Calculated properties

Compound	Case	Theory	Remark	Result
amorphous SiO₂ with 4.1 OH/nm²	reaction O-H* + WCl5 → O-WCl4* + HCl at a full inhibitor layer of acetic acid (bound by AcOH + OH* → C2H3O2* + H2O; 3.4 per nm²), supercell area of 1.45 nm²	optB88-vdW//r²SCAN+rVV10	not checked against measurements; one patch of a glass that a learned potential made; the slab has a lower form	transition-state energy (relative to the separated reactants) 1.26 eV; activation barrier (from the adsorbed state) 2.59 eV; shift of the transition-state energy by the inhibitor (inhibited less uninhibited surface, each at its best site) 1.80 eV; reaction energy (from the separated reactants to the adsorbed products) 1.01 eV; reaction energy (from the separated reactants to the separated products) -0.20 eV
amorphous HfO₂ with 6.7 OH/nm²	reaction [C4H9S]* + HfI4 → I* + [C4H9S]HfI3 at a full inhibitor layer of butanethiol (bound by BuSH + OH* → C4H9S* + H2O; 3.3 per nm²), less one molecule per cell,, supercell area of 1.19 nm²	rev-vdW-DF2//r²SCAN+rVV10	not checked against measurements; from a constrained structure, not a true saddle; one patch of a glass that a learned potential made	transition-state energy (relative to the separated reactants) -1.17 eV; activation barrier (from the adsorbed state) 0.15 eV
a-Si₃N₄ with an areal density of 4.3 per nm² for NH₂ and 4.3 per nm² for NH	reaction Ru(tmm)(CO)3 → Ru(tmm)(CO)2* + CO (Ru(tmm)(CO)3 = tricarbonyl(trimethylenemethane)ruthenium) at a full inhibitor layer of benzoic acid (bound by PhCOOH + NH2* → C7H5O2* + NH3; 4.3 per nm²), less one molecule per cell,, supercell area of 1.16 nm²	ωB97M-V//r²SCAN+rVV10	not checked against measurements; a higher saddle may lie on the way; from a constrained structure, not a true saddle; its edge-sharing tetrahedra may be unusually reactive; one patch of a glass that a learned potential made; the slab has a lower form	transition-state energy (relative to the separated reactants) 2.17 eV; activation barrier (from the adsorbed state) 2.82 eV; shift of the transition-state energy by the inhibitor (inhibited less uninhibited surface, each at its best site) 1.32 eV
bare W(110)	reaction Hf(OiPr)4 → C12H27HfO4* + H* (by C-H scission; Hf(OiPr)4 = tetraisopropoxohafnium) at a full inhibitor layer of acetylacetone (enol) (bound by Hacac → C5H7O2* + ½ H2; 2.7 per nm²), 1.48 nm² cell	r²SCAN+rVV10	not checked against measurements	transition-state energy (relative to the separated reactants) 1.29 eV; activation barrier (from the adsorbed state) 2.21 eV; shift of the transition-state energy by the inhibitor (inhibited less uninhibited surface, each at its best site) 4.64 eV; reaction energy (from the separated reactants to the adsorbed products) 0.47 eV
amorphous Al₂O₃ with 7.2 OH/nm²	reaction SiH3Cl → SiH3* + Cl*, supercell area of 1.11 nm²	HSE06-D3(BJ)//r²SCAN+rVV10	r2SCAN+rVV10 missed its lab check on barriers; a lower path may exist; one patch of a glass that a learned potential made; the slab has a lower form	transition-state energy (relative to the separated reactants) 0.12 eV
Ru(0001) at full monolayer H* coverage on fcc sites	reaction HfCp(NMe2)3 → C11H22HfN3* + H* (by C-H scission; HfCp(NMe2)3 = (cyclopentadienyl)tris(dimethylamido)hafnium), supercell area of 1.01 nm²	r²SCAN+rVV10	this method missed its lab check on barriers	transition-state energy (relative to the separated reactants) 0.20 eV
clean TiN(100)	reaction [CHO2]* + Ru(EtCp)2 → EtCp* + [CHO2]Ru(EtCp)* (Ru(EtCp)2 = bis(ethylcyclopentadienyl)ruthenium) at a full inhibitor layer of HCOOH (bound by HCOOH → CHO2* + ½ H2; 5.6 per nm²), supercell area of 1.78 nm²	rev-vdW-DF2//r²SCAN+rVV10	not checked against measurements; from a constrained structure, not a true saddle	transition-state energy (relative to the separated reactants) 3.25 eV; activation barrier (from the adsorbed state) 3.96 eV